r²SCAN+rVV10 run on FrCl₃ [Pnma] finished: formation energy from the elements = -1.29 eV per atom